Computed values

| crystal | symmetry | system | theory | remark | surface energy per unit area [J/m2] |
|---|---|---|---|---|---|
| Li₆NCl₃ | P3̄m1 | (112̄0) face, film thickness 7.2 Å | DFT-PBEsol | - | 0.47 |
| Fe₃Al₂ | Fdd2 | (010) face, film thickness 12.3 Å | DFT-PBEsol | doubtful: the cells may differ in a second way, such as a distortion that only some of them made, so their differences needn't come from the stated change | 2.03 |
| Sr₅Si₄ | C2/m | (010) face, film thickness 4.8 Å | hybrid DFT (HSE06) | doubtful: it includes the strain energy of another functional's geometry | 0.67 |
| L12 PuPd₃ | - | (111) face, film thickness 9.3 Å | MACE-MPA-0 (machine-learned potential) | - | 1.18 |
| TaNb₂W₈ | C2/m | (001) face, film thickness 20.6 Å | PET-OMat-S (machine-learned potential) | - | 3.25 |
| α-ruthenium tetraphosphide | - | (010) face, film thickness 11.6 Å | DFT (LDA) | doubtful: it includes the strain energy of another functional's geometry | 2.16 |
| LiMnF₄ | P2₁/c | (010) face, film thickness 9.3 Å | r2SCAN+rVV10 | - | 0.60 |
| Hf₆In₂S | Fm3̄m | (111) face, film thickness 21.0 Å | DFT (r2SCAN) | - | 2.04 |
| ZrNb3CN3 | P3m1 | (11-20) surface, 6.1 Å film | PET-OMat-S (machine-learned potential) | - | 2.33 |
| SrIrCoB₂ | I4̄m2 | (100) face, film thickness 3.7 Å | DFT (LDA) | doubtful: it includes the strain energy of another functional's geometry | 2.06 |
| La₃IrAu | Cmcm | (110) face, film thickness 11.9 Å | hybrid DFT (HSE06) | doubtful: it includes the strain energy of another functional's geometry | 0.90 |
| PbSnS₂ | C2/m | (010) face, film thickness 8.2 Å | MACE-MPA-0 (machine-learned potential) | doubtful: the cells may differ in a second way, such as a distortion that only some of them made, so their differences needn't come from the stated change | 0.13 |